Calculated properties

## orthorhombic CHf3N3Zr in Pmm2, No. 25
LAK results
average DOS within approximately ±0.2 eV of the Fermi level: 0.274 states/eV per atom

## hexagonal Br2P2RuW in P-6m2, No. 187
DFT (LDA) results
average DOS within approximately ±0.2 eV of the Fermi level: 1.202 states/eV per atom